First-principles data

compound	symmetry	system	functional	remark	result	measured
antifluorite Li2S (111)	Fm-3m, cubic	film 6.6 angstroms in thickness	HSE03	-	computed band gap 4.2 eV	-
tetragonal Ni3AgIn8	P422, tetragonal	-	PBE	-	crystallographic density Dx 8.279 g cm⁻³; average nearest-neighbor distance ⟨dNN⟩ 2.744 angstrom; cell parameter a 6.585 angstrom; unit cell dimension c 5.563 angstrom; average nearest-neighbor distance around Ag (CN = 10) 2.882 angstrom; average nearest-neighbor distance around Ni (CN = 10) 2.789 angstrom	-
rhombohedral TlPb (11-20)	R-3m, rhombohedral	film 6.9 angstroms in thickness	AM05	-	density of electronic states g(E) within roughly 0.2 eV on either side of the Fermi level 0.523 states/eV per atom	-
cubic BSb (110)	F-43m, cubic	film 7.4 angstroms in thickness	vdW-DF-cx	-	electron affinity (EA) 4.7 eV	-
NaTaO3	R3c	(11-20) surface, 11.0 Å film	rev-vdW-DF2	-	electron affinity (EA) 3.7 eV	-
AuGaS2	R3m	sheet, 2 layers	revPBE+D3(BJ)	doubtful	E_vac − EF 4.2 eV	-
monoclinic As2Se3	C2/m, monoclinic	-	PBE+D3(BJ)	-	heat of formation -0.1 eV per atom	As2Se3 (phase not stated): formation enthalpy -102.6 kJ/mol, or -0.2127 eV/atom
rhombohedral InTe	R3m, rhombohedral	two-dimensional structure, N = 2 layers	vdW-DF-cx	doubtful	electron affinity (EA) 4.0 eV	-